| crystal | symmetry | method | fall of the electrons' velocity between the field of its maximum and twice that field at 600 K [%] | maximum drift velocity of electrons at 600 K [10⁷ cm/s] | field at which electrons reach 90% of their maximum velocity at 600 K [kV/cm] | electron mobility along the field by Monte Carlo at 600 K [cm²/(V s)] | field at the electrons' peak velocity at 600 K [kV/cm] | mean energy of electrons at 100 kV/cm and 600 K [eV] |
|---|---|---|---|---|---|---|---|---|
| tetragonal HgLi2GeO4 | I-42m, No. 121 | ensemble Monte Carlo (on r2SCAN's valleys corrected by HSE06) | 33 | 1.658 | 410 | 43 | 550 | 0.088 |